Calculated properties

| crystal | symmetry | method | crystal density [g cm⁻³] | energy above the lowest-energy combination of other phases [meV per atom] | cohesive energy per atom [eV per atom] | DOS at EF [per eV per atom] |
|---|---|---|---|---|---|---|
| Ru3B | P-31m | r²SCAN | 10.71 | 319 | 6.11 | 1.02 |